First-principles data

crystal  symmetry  case  functional  result
Cs$_2$LiBiCl$_6$  Fm$\bar{3}$m  -  PBEsol  direction-averaged hole mass m$_h$ (harmonic mean) 1.522 m0
RbMnH$_3$  Pm$\bar{3}$m  -  r2SCAN  max. atomic spin moment m$_s$ 4.312 Bohr magnetons
Cu2CoSnS4  Fmm2  -  PBE0  max. atomic spin moment m$_s$ 2.414 Bohr magnetons
Y$_2$HfTiO$_7$  Cm  +1% (100) biaxial strain  PET-OMAD-S (machine-learned potential)  volume 15 Å^3/atom